Formula  Case  Functional  Remark  Log10 of the net rate per site in s⁻¹, ignoring competing reactions (150 °C)  Log10 of the net rate per site in s⁻¹, ignoring competing reactions (250 °C)  Log10 of the net rate per site in s⁻¹, ignoring competing reactions (350 °C)
a-Al₂O₃ (7.2 OH/nm²)  reaction O-H* + GaCl3 → O-GaCl2* + HCl at a full inhibitor layer of (dimethylamino)trimethylsilane (bound by SiMe3(NMe2) + H* → SiC3H9* + C2H7N; 2.7 per nm²), in-plane cell area 1.11 nm², pressure of the gas 10 Pa  transition-state theory on HSE06-D3(BJ)//r2SCAN+rVV10  not checked against measurements; one patch of a glass that a learned potential made; the slab has a lower form; with estimated vibrations  -1.4  0.8  0.7